{"compound": "HfTaNb", "space_group": "Cm", "method": "PBEsol", "V/N [Å³/atom]": 19}
{"compound": "BaSrS2O8", "space_group": "P-3m1", "method": "HSE06", "computed widest DOS gap near the Fermi level EF [eV]": 6.802, "computed HOMO-LUMO gap [eV]": 6.802}